{"compound": "ordered Sn0.5Ge1.5C", "space_group": "No. 156", "method": "DFT-LDA", "atomic volume [Å³ per atom]": 16.7}
{"compound": "Cu2CdSnSeTe3", "space_group": "No. 8", "system": "+1.5% [010] uniaxial strain", "method": "DFT (PBEsol)", "atomic volume [Å³ per atom]": 28.1}
{"compound": "LaCr2Si2C", "space_group": "P4/mmm", "method": "r2SCAN+rVV10", "atomic volume [Å³ per atom]": 14.4}
{"compound": "Zr6Ti4AgAu", "space_group": "No. 139", "method": "r2SCAN meta-GGA", "atomic volume [Å³ per atom]": 20.2}
{"compound": "ScZnAlO4", "space_group": "No. 160", "system": "-3.6% [0001] uniaxial strain", "method": "PET-OMat-S (machine-learned potential)", "atomic volume [Å³ per atom]": 11.0}
{"compound": "PdZnAgCu", "space_group": "No. 99", "method": "DFT (PBEsol)", "atomic volume [Å³ per atom]": 13.9}
{"compound": "HfTi2N2", "space_group": "No. 71", "system": "at 7.5 GPa", "method": "HSE06 hybrid DFT", "atomic volume [Å³ per atom]": 11.8}
{"compound": "RbSnInBr4Cl2", "space_group": "No. 5", "method": "DFT-LDA", "atomic volume [Å³ per atom]": 34.1}